Compound & Space group & System & Functional & Remark & Lowest frequency of resonant phonon scattering, identified from phase shifts, sharp or broad [THz] \\
\hline
3C-SiC & - & La substituting for Si, net charge -1 e & HSE06 (partly with r²SCAN force constants) + T-matrix & not checked against measurements; the defect's scattering is probably a little low; a charged defect's resonance can depend on the cell's size; from a small supercell, whose images affect the defect strongly & 3.1 \\
α-GaN & - & Sb substituting for Ga, net charge +2 e & PBEsol (partly with r²SCAN force constants) + T-matrix & not checked against measurements; the defect's scattering is probably a little low; a charged defect's resonance can depend on the cell's size & 4.0 \\
C & Fd-3m & interstitial B, charge -1 & r²SCAN + T-matrix & not checked against measurements & 12 \\
wurtzite AlN & P63mc & Pb substituting for Al, net charge +1 e & r²SCAN + T-matrix & not checked against measurements; the defect's scattering is probably a little low; a charged defect's resonance can depend on the cell's size & 3.0 \\